First-principles data

| compound | case | functional | remark | result |
|---|---|---|---|---|
| an intermediate of the gas-phase ligand exchange HfI4 + BH3 → HfHI3 + BH2I | singlet, with both the old and the new bonds | PW6B95-D3(BJ)//ωB97X-D3(BJ) | not checked against measurements | ΔH_298 with respect to the isolated reactants -95.6 kJ mol⁻¹ |
| clean Si(100)-p(2×2) with buckled dimers | Si3H8 adsorbed, A = 1.18 nm² per cell | HSE06-D3(BJ)//r2SCAN+rVV10 | not checked against measurements | molecular adsorption energy (negative if bound) -1.05 eV |
| the gas-phase ion-pair formation e⁻ + HfCl3(NEt2) → HfCl3⁻ + NEt2⁺ (rearranged) + e⁻ | - | PBE0-D3(BJ)//ωB97X-D3(BJ) | not checked against measurements | thermochemical threshold at 0 K 8.08 eV |
| interstitial O in amorphous Ga-Zn-O with an Ga/Zn atomic ratio of 5/1 | where at net charge 0 the defect is a peroxide dumbbell, its two O ends bound to Ga at 1.94/2.03 Å and 1.91/2.08 Å respectively | HSE06 hybrid DFT | a learned potential made the glass; not checked against measurements, and a related check on crystals missed; one site in one model | (0/2−) defect level above the top of the valence band 1.51 eV |